Simulation summary

HSE06 on r2SCAN+rVV10 geometries predicts that polar o-Hf₀.₅Zr₀.₅O₂ with 6.25% of the cations replaced by Si (Hf₁₅Zr₁₅Si₂O₆₄ SQS (one configuration), (111) film strained biaxially by -1%, collective polarization reversal with role reversal of polar and spacer layers) (remark: another path to the same state is lower) has a theoretical E_gap (at the transition state) of 6.12 eV.

B3LYP-D4/C-PCM gives the Ti-N bond-breaking reaction in wet etching of an oxidized titanium nitride surface (modeled as the cluster Ti(OH)₃-NHTi(OH)₃) by aqueous H₃PO₄ (3 additional explicit waters, etchant concentration 1 mol/L, via initial coordination of the entering group to the metal) (remark: this method missed its lab check; the metal has fewer neighbors than in many solids, so may react far more easily than its film; the metal may hold too few waters; ωB97M-V's barriers on metals are below measured ones; forms with a further bridge, which can be much lower, were left out) a G(top) − G(bottom) at 25 °C for the two points that set the ωB97M-V barrier of 28.6 kJ mol⁻¹.

rev-vdW-DF2//r2SCAN+rVV10 gives the reaction Mo(CO)6 → Mo(CO)5* + CO* (dissociative adsorption) on bare W(110) facet (surface cell area 1.13 nm²) (remark: not checked against measurements) an E_ads before reaction (negative = bound) of -4.44 eV and an E(product) − E(separated reactants) of -5.12 eV.

harmonic transition-state theory on rev-vdW-DF2 gives the reaction NH* → H* + N* on Ni/Si-terminated NiSi(111) (remark: this method missed its lab check on barriers) a log10(kf/s⁻¹) at 200 °C of -1.1, a log10(kf/s⁻¹) at 300 °C of 1.4, a log10(kf/s⁻¹) at 400 °C of 3.1 and a common logarithm of the rate constant of the back reaction in s⁻¹ per site, at 300 °C and unit coverages of 2.1.